DFT results

pyrochlore Ru₂In₂O₇ by r2SCAN+rVV10 (remark: the magnetic order is undecided) => maximum atomic magnetic moment μ_max 1.17 Bohr magnetons, magnetisation μ_0M 0.00 T
LiZn7Ti8N16 [P1] by r²SCAN (remark: the magnetic order is undecided) => maximum atomic magnetic moment μ_max 0.05 Bohr magnetons, magnetisation μ_0M 0.02 T, magnitude of the spin polarisation P at the Fermi energy 25 %
Ni₁₁Mg₆CuO₁₈ [P-1] by r2SCAN+U => atomic volume 9.2 Å³ per atom
Rh₂FeTc₅ [Amm2] by r²SCAN => computed bandgap energy 0.00 eV
PtMg₆O₈ [Cmcm] by HSE06 => heat of formation -2.35 eV/atom
RhTiCl7 [Pnnn], (100) surface by r²SCAN => adsorption energy of the undissociated H₂ molecule with the r²SCAN meta-GGA -0.69 eV
LiCuO2 [C2/m], no spin by r2SCAN+U+rVV10 => density 4.57 g/cm3
Ta₂NaN₃(0001) surface [P-3m1], slab: large by RPBE => RPBE ΔE_ads(*O) -2.19 eV
CdTi₈B₁₄Sb [P3m1] by r²SCAN => bulk modulus B 188 GPa
V-phase AlSc₂Si₂ by PBEsol => density 3.38 g/cm3, energy relative to competing phases -26 meV/atom, DOS(E_F) 0.34 per eV per atom
CoPrO₃ [R-3c] by r²SCAN => heat of formation -2.48 eV/atom
AsP₃S₆(100) surface [P2₁/m] by HSE06, as a correction to r2SCAN+rVV10 => ionisation energy calculated with HSE06 6.43 eV, EA (HSE06) 3.61 eV